Calculated properties

HSE06 run on an Al vacancy near the interface of Al2O3 on Al0.25Ga0.75N(0001), 6.0 Å into the Al0.25Ga0.75N from interface 1, the Ga face, (0001), of Al0.25Ga0.75N against Al2O3, at a site bonded to 4 N (remark: one site in one model; a metastable level; a broken-symmetry spin state; this method missed its lab check) finished: transition level above valence band of Al0.25Ga0.75N (+1/0) = 0.91 eV, transition level below conduction band of Al0.25Ga0.75N (+1/0) = 2.81 eV, transition level above valence band of amorphous Al2O3 (+1/0) = 1.11 eV, transition level below conduction band of amorphous Al2O3 (+1/0) = 4.33 eV
TASK run on a Si dangling bond (backed by three N) with added O near the interface of Si3N4 on the polar faces of Al0.25Ga0.75N, 1.0 Å into the amorphous Si3N4 from interface 2, the N face, (000-1), of Al0.25Ga0.75N against Si3N4 (remark: one site in one model; one charge is only metastable; a lower structure may be missing; the passivant also bonds to other atoms; the same calculation in HSE06 missed its lab check) finished: transition level above valence band of Al0.25Ga0.75N (0/-1) = 0.58 eV
TASK run on substitutional Ga on the Si site near the interface of SiO2 on the polar faces of Al0.25Ga0.75N, d = 1.8 Å into a-SiO2 from the metal-polar (0001) Al0.25Ga0.75N interface (#1), 4 O nearest neighbours (remark: one site in one model; the same calculation in HSE06 missed its lab check) finished: transition level above valence band of Al0.25Ga0.75N (0/-1) = 0.33 eV